Simulation summary

At the LDA level, a dilute Li solute in Zr2AlC MAX phase (#194) shows a heat of solution of lithium on the aluminum sublattice at the solubility limit of 1.04 eV and a Li_Al defect relaxation volume ΔV_rel of 2.6 Å3.